Within HSE (32% exact exchange), the O impurity in Al12Ga36N48 strained by +1.5% is found to have an energy over the unstrained binaries of 5 meV per cation. the Se impurity in Al39Ga9N48 strained by +1% was studied in HSE (32% exact exchange), where its energy over the unstrained binaries equals 4 meV per cation. the C impurity in Al12Ga33In3N48 strained by −0.45% was studied in HSE (32% exact exchange), where its energy over the unstrained binaries equals 40 meV per cation. Within HSE (32% exact exchange), the Sn impurity in Al28Ga20N48 strained by +2% is found to have an energy over the unstrained binaries of 17 meV per cation. the Se impurity in Al48N48 strained by +1.5% was studied in HSE (32% exact exchange), where its energy over the unstrained binaries equals 2 meV per cation. the C impurity in Al44Ga2In2N48 strained by +2% was studied in HSE (32% exact exchange), where its energy over the unstrained binaries equals 36 meV per cation. Within HSE (32% exact exchange), the O impurity in Al46In2N48 is found to have an energy over the unstrained binaries of 27 meV per cation. Within HSE (32% exact exchange), Se in Al37Ga11N48 at −1% strain is found to have an energy over the unstrained binaries of 22 meV per cation.